First-principles data

G₀W₀@r²SCAN + r²SCAN relaxation energies gives Au on In's site in InAl3As4 in P-43m (an ordered alloy) (remark: spin-orbit coupling matters here, and is left out; less sure for a partly filled d or f shell; a lower state may be missing; not converged with the cell's size; not checked against measurements) a transition level above valence band (0/-1) of 0.78 eV.
r²SCAN with HSE06 band edges gives a Cr atom occupying a Ga lattice site in Ga₃AlP₄ in P4̄3m (an ordered alloy) (remark: less sure for a partly filled d or f shell; this method missed its lab check) a transition level above valence band (+1/0) of 0.70 eV, a transition level below conduction band (+1/0) of 1.59 eV, a transition level above valence band (0/-1) of 1.21 eV, a transition level below conduction band (0/-1) of 1.08 eV, a transition level above valence band (-1/-2) of 1.96 eV and a transition level below conduction band (-1/-2) of 0.33 eV.
r²SCAN+rVV10 with HSE06 band edges + a hydrogenic model with r²SCAN's band mass gives a Te atom occupying a Sb lattice site in GaAlSb₂ in P4̄m2 (an ordered alloy) (remark: spin-orbit coupling matters here, and is left out; this method missed its lab check) a transition level above valence band (+1/0) of 1.08 eV and a transition level below conduction band (+1/0) of 0.01 eV.
DD-RSH-CAM gives interstitial Ar in alpha-MoO3 in Pnma (remark: a lower state may be missing; the carriers may be the host's own; a charge may not be stable; the guest may have taken a host atom's site; this method missed its lab check) a transition level above valence band (0/-1) of 3.69 eV and a transition level below conduction band (0/-1) of 0.97 eV.
HSE06 gives a C atom occupying a La lattice site in rhombohedral lanthanum aluminate in R3̄c (remark: r2SCAN misplaces the host's 4f levels; the host's gap may be too narrow; this method missed its lab check) a transition level above valence band (+1/-1) of 3.28 eV, a transition level below conduction band (+1/-1) of 2.20 eV, a transition level above valence band (-1/-2) of 4.48 eV and a transition level below conduction band (-1/-2) of 1.00 eV.
HSE06 gives Mo on Ga's site in zinc-blende GaP in F-43m (in its lowest form at each charge) (remark: not checked against measurements) a transition level above valence band (+1/0) of 0.93 eV, a pressure coefficient of the transition level's height above the valence band (+1/0) of -14 meV/GPa and a pressure coefficient of the transition level's depth below the conduction band (+1/0) of -6 meV/GPa.
HSEsol gives a defect pair of an Al atom occupying a Ge lattice site and interstitial H in hexagonal germanium dioxide (in its lowest form at each charge) (remark: not checked against measurements) a transition level above valence band (+1/0) of 0.59 eV, a pressure coefficient of the transition level's height above the valence band (+1/0) of 27 meV/GPa and a pressure coefficient of the transition level's depth below the conduction band (+1/0) of 17 meV/GPa.
HSE06 gives a defect pair of a Li atom occupying a Ga lattice site and an O atom occupying a N lattice site in hexagonal gallium nitride (net spin 1 μB at charge 0 and 0 μB at charge -1) a transition level above valence band (0/-1) of 0.72 eV and a transition level below conduction band (0/-1) of 2.49 eV.
G₀W₀@r²SCAN + r²SCAN relaxation energies gives a Mo atom occupying a Ti lattice site in rhombohedral barium titanate (remark: less sure for a partly filled d or f shell; a charge may not be stable; the host's gap is unsure; not converged with the cell's size; not checked against measurements) a transition level above valence band (+2/+1) of 2.77 eV.
r²SCAN predicts that an aluminum–nitrogen divacancy in 2H-aluminum nitride (net spin 0 μB at charge +2 and 1 μB at charge +1) (remark: the spin is unsure; may be a broken-symmetry spin state; this method missed its lab check) has a transition level above valence band (+2/+1) of 0.67 eV and a transition level below conduction band (+2/+1) of 4.24 eV.
HSE06 gives an Al atom occupying a Ti lattice site in rutile (titanium dioxide) (remark: the host's gap is unsure; set by a bond between the host's own atoms, which hardly bind the guest; not checked against measurements) a transition level above valence band (+1/-1) of 0.54 eV and a transition level below conduction band (+1/-1) of 2.88 eV.
DD-RSH-CAM predicts that an Ag atom occupying a Si lattice site in zircon-type ZrSiO₄ (remark: less sure for a partly filled d or f shell) has a transition level above valence band (-2/-3) of 4.95 eV and a transition level below conduction band (-2/-3) of 3.05 eV.